DFT results

r2SCAN predicts that a neutral vacancy on the Se sublattice (site 2 of 2) in Cd7S4Se2Te (space group No. 160) (42-atom cell, chemical potentials of the pure elements) has an E_form of 3.03 eV. r2SCAN predicts that a neutral vacancy on the vanadium sublattice (site 4 of 7) in CoV15 (space group No. 65) (in the cobalt-rich limit, using a cell of 32 atoms) has an E_form of 2.90 eV. PET-OMat-S+D3(BJ) (machine-learned potential) gives a neutral vacancy on the S sublattice (next to 2 Hf and 1 Ti) in ordered Hf0.5Ti0.5S2 (space group No. 11) (36-atom cell, chemical potentials of the pure elements) an E_form of 2.59 eV. PBEsol predicts that a neutral H interstitial in ordered Zr0.625Ti0.375N (space group No. 10) (32-atom cell, chemical potentials of the pure elements) has an E_form of 1.51 eV.